compound & symmetry & functional & lowest optical phonon at the zone centre (negative if imaginary) [cm⁻¹] \\
\hline
AsCuNaO$_4$ & No. 82 & PBEsol & 105.1 \\